DFT results

Compound & Case & Functional & H-H bond length in the molecule [Å] & in-plane dilation Δr of the opening, as the mean displacement of the closest atoms away from the guest [angstrom] & Maximum atomic displacement in the sheet [angstrom] & Energy cost of deforming the sheet [eV] & net spin moment [Bohr magnetons] \\
\hline
one H2 molecule on free-standing monolayer h-BN with a four-atom hole (one N and its three neighbours) whose 6 rim atoms are replaced by O & at the transition state for passing through & r²SCAN+rVV10 & 0.735 & 0.01 & 0.05 & 0.01 & 0.00 \\